DFT results

Within r²SCAN, RbCs3C4N4 (Fmm2) is found to have a formation energy of -0.41 eV/atom.

Within optB86b-vdW, Ni3Ti3GeSi2 (P-62m) is found to have a formation energy of -0.75 eV/atom.

Within MS-B86bl, In2AuSrGe (I4mm) is found to have a formation energy of -0.53 eV/atom.

Ca2C4N4Se3S (P1) was studied in BLYP (remark: doubtful: it includes the strain energy of another functional's geometry), where its formation energy equals -0.47 eV/atom.

MoWSiGe3 (Amm2) was studied in r²SCAN, where its formation energy equals -0.07 eV/atom.

CuAu2AsS4 (I-42m) was studied in MACE-MPA-0 (machine-learned potential), where its formation energy equals 0.01 eV/atom.

Mg5InSi (P4/mmm) was studied in PBEsol, where its formation energy equals -0.05 eV/atom.

Within PBEsol, SnSrF6 (R-3m) is found to have a formation energy of -3.04 eV/atom.

MgCd4SSe4 (R3m) was studied in r²SCAN, where its formation energy equals -0.91 eV/atom.

CuAu (Pm-3m) was studied in r2SCAN+rVV10, where its formation energy equals -0.05 eV/atom. When CuAu (CuAu I, P4/mmm) is measured, the formation enthalpy is -17.9 kJ/mol (298 K).

Al2Cu3Ag2 (C2/m) was studied in AM05 (remark: doubtful: it includes the strain energy of another functional's geometry), where its formation energy equals -0.13 eV/atom.

Within PBEsol, SnThK2SeS3 (Pm) is found to have a formation energy of -1.37 eV/atom.

Within LDA, TaAu3 (P4/mmm) is found to have a formation energy of -0.12 eV/atom.

Within PET-MAD-S 1.6 (machine-learned potential), MgCd3F8 (Immm) is found to have a formation energy of -2.80 eV/atom.

Within AM05, Sn2GeSi7 (R3m) (remark: doubtful: it includes the strain energy of another functional's geometry) is found to have a formation energy of 0.12 eV/atom.

AgLa2Si (Fm-3m) was studied in HSE06, where its formation energy equals -0.49 eV/atom.

MoHfC (P31m) was studied in r²SCAN, where its formation energy equals -0.52 eV/atom.

Within r²SCAN, B2Al4P5As (P3m1) is found to have a formation energy of -0.35 eV/atom.

VMoC (Cmmm) was studied in r2SCAN+SOC (remark: doubtful: it includes the strain energy of another functional's geometry), where its formation energy equals -0.30 eV/atom.

Al3Si2N3O4 (I-4m2) was studied in PBEsol, where its formation energy equals -1.37 eV/atom.

Ag2SiSn (P4/mmm) was studied in HSE06 (remark: doubtful: it includes the strain energy of another functional's geometry), where its formation energy equals 0.31 eV/atom.

yttrium vanadate (YVO4) (I41/amd) was studied in SOGGA (remark: doubtful: it includes the strain energy of another functional's geometry), where its formation energy equals -3.06 eV/atom.

Within r²SCAN, CdCsSb (P63/mmc) is found to have a formation energy of -0.53 eV/atom.

Within r²SCAN, SnGaFe (F-43m) (remark: not the ground state; doubtful) is found to have a formation energy of 0.35 eV/atom.

Ni8Ru (I4/mmm) was studied in HSE06, where its formation energy equals -0.07 eV/atom.

AlZn2PdY (Imm2) was studied in r²SCAN, where its formation energy equals -0.59 eV/atom.

Within PBEsol, Sn2Al2Ba (I4/mmm) is found to have a formation energy of -0.33 eV/atom.

Within mBEEF, SrLiCu2 (R-3m) is found to have a formation energy of -0.09 eV/atom.

Within HSE06, Ca2BaS3 (Immm) is found to have a formation energy of -2.16 eV/atom.

Within PET-OMat-S (machine-learned potential), Au5Ru (Cmmm) is found to have a formation energy of 0.24 eV/atom.

Pd8Te (I4/mmm) was studied in PBEsol, where its formation energy equals -0.15 eV/atom.

CsRbBi2F8 (C2) was studied in LDA, where its formation energy equals -2.65 eV/atom.